Computed values

* RaSrSTe (space group Cm, #8): r2SCAN meta-GGA formation energy -2.13 eV/atom
* PbAg2AlSe4 (space group I222, #23): r2SCAN-L formation energy -0.50 eV/atom
* Ru2Cu3 (space group R-3m, #166): DFT (PBEsol) formation energy 0.14 eV/atom
* VMo2O8 (space group P-3m1): DFT-LDA (remark: doubtful: it includes the strain energy of another functional's geometry) formation energy -2.32 eV/atom
* RbGaAsH (space group P63mc, #186): r2SCAN meta-GGA formation energy -0.49 eV/atom
* Hf2Se (space group P63/mmc): optB88-vdW formation energy -0.87 eV/atom
* Ag2Cu3 (space group I4/mmm, #139): r2SCAN meta-GGA formation energy 0.10 eV/atom
* YGaSnSi (space group P4/mmm, #123): SevenNet-l3i5 (machine-learned potential) formation energy -0.38 eV/atom
* CrCo4Ga3 (space group P4/mmm, #123): DFT (PBEsol) formation energy -0.21 eV/atom
* Ta3C2 (space group Cmcm, #63): DFT (PBEsol) formation energy -0.52 eV/atom
* Mg3CdZn2Se6 (space group Cm, #8): r2SCAN meta-GGA formation energy -1.13 eV/atom
* AgMnTe2 (space group Cm, #8): DFT (PBEsol) formation energy -0.02 eV/atom